1. Ca₄Ga₃ [R3̄m]: DFT (r2SCAN) enthalpy of formation -0.40 eV atom⁻¹